Calculated properties

At the vdW-DF-C09 level, a neutral In-on-As antisite in In2AsBi in P-4m2 (32-atom cell) shows a computed gap between filled and empty levels of 0.000 eV.
At the GGA-PBEsol level, the (001) CoPt₂ surface in Cmcm (film thickness 5.7 Å) shows a net magnetic moment of 0.9 μB/atom.
According to r²SCAN, cobalt substituting for vanadium in tetragonal MnV₂O₄ in I4₁/amd (site fraction 1/8) (remark: not the ground state) has a spin polarisation near the Fermi level of 93.80 %, a net spin moment of the cell of 36 μB and a largest spin moment on one atom of 4.148 μB.
At the HSE level, neutral antisite gallium on the arsenic sublattice (next to 2 Ga and 2 In) in InGa₂AlAs₄ in Amm2 (64-atom cell, μi = μi(pure element)) (remark: doubtful: it includes the strain energy of another functional's geometry) shows a formation energy of 2.4 eV.
At the GGA-PBEsol level, arsenic substituting for nitrogen (site 1 of 3) in ScHf₅N₅ in P1̄ (site fraction 1/15) shows a density of states within about 0.4 eV of the Fermi level of 0.320 states/eV per atom.
At the GGA-PBEsol level, Ag₄TaVP₂O₁₂ in Cm shows a volume of 13 Å³/atom.
According to rev-vdW-DF2, a sheet of ZrS₂Br₂ in P1̄ (2-layer slab) has a hole mass (harmonic mean over directions) of 2.866 m_e.
At the sX-LDA level, a (010) film of Sr₂Zn₃O₅ (≈8-Å-thick layer with the outermost Zn substituted by Hg, indices in the ordered crystal's lattice basis) shows an ionization energy of 5.4 eV.
According to HSE, the (001) surface of Hf6MnZn5 in Immm (6.8 Å film) has a work function of 4.5 eV.
At the LDA level, Ti2RuB2 in P4/mbm shows a density of states within about 0.4 eV of the Fermi level of 0.275 states/eV per atom.
At the HSE level, sulfur substituting for nitrogen in Ti₃CAsN in P3̄m1 (site fraction 1/8) (remark: doubtful: it includes the strain energy of another functional's geometry) shows a substitution energy of 2.2 eV.
According to GGA-PBEsol, U₂OsAl₃ in P6₃/mmc has a volume of 18 Å³/atom.
At the r2SCAN+SOC level, Zr4CuC2 in Cmcm shows a density of states within about 0.4 eV of the Fermi level of 0.577 states/eV per atom.
At the HSE level, a (0001) film of Rh₂In₃ (≈11 Å thick, In → Al substitution at the outermost In sites) shows a work function of 4.6 eV.
According to GGA-PBEsol, the (100) ReGa₃ surface in P4₂/mnm (film thickness 9.7 Å) has a density of states within about 0.2 eV of the Fermi level of 0.487 states/eV per atom.
At the AM05 level, magnesium substituting for sodium in NaInGe in F4̄3m (site fraction 1/8) (remark: doubtful: it includes the strain energy of another functional's geometry) shows a substitution energy of 0.2 eV.
According to LDA, Zr₃Ir₂RhAl₃ in P6̄2m (remark: doubtful: it includes the strain energy of another functional's geometry) has a formation energy of -0.9 eV/atom.
At the MEAM (force field) level, Pt₂Ni in I4₁/amd shows a volume of 14 Å³/atom.
According to r²SCAN, a neutral P vacancy (site 2 of 3) in GaAlPSb in P3m1 (48-atom cell, from the pure elements) (remark: doubtful) has a formation energy of 2.8 eV.
According to HSE, HfH₂Se₂ in C2/m has a computed band gap of 1.4 eV.
According to r²SCAN, the (112̄0) Ti₂InN surface in R3m (film thickness 6.1 Å) has a surface energy of 1.9 J/m2.
At the HSE level, lithium substituting for nickel in L12 trinickel silicide (site fraction 1/24) shows a density of states within about 0.4 eV of the Fermi level of 0.275 states/eV per atom.
At the GGA-PBEsol level, neutral interstitial nitrogen in Zr₅TiN₆ in P3̄m1 (cell size N_atoms = 36) shows a density of states within about 0.4 eV of the Fermi level of 0.315 states/eV per atom.
At the HSE12s level, nickel substituting for rhodium in LiZrRhSn in F4̄3m (site fraction 1/8) shows a computed widest gap near the Fermi level of 1.183 eV, a computed gap between filled and empty levels of 0.000 eV, a net spin moment of the cell of 1 μB and a largest spin moment on one atom of 0.202 μB.